r²SCAN predicts that neutral antisite As on the In sublattice (next to 4 P) in In4GaP4As (space group I-4m2) (30-atom cell, from the pure elements) has a defect formation energy of 2.37 eV.

HSE predicts that a neutral Zr monovacancy in ZrNbSb (space group Pnma) (24-atom cell) has an electronic DOS in a window of about ±0.4 eV centered on the Fermi energy of 0.344 states/eV per atom.

HSE gives the (101) surface plane of Cu2ZnCl4 (space group I-42m) (9.5 Å film) a calculated band gap of 3.53 eV.

OFR2 gives Hf2ZrIrAu2Al3 (space group Amm2) an electronic DOS in a window of about ±0.4 eV centered on the Fermi energy of 0.528 states/eV per atom.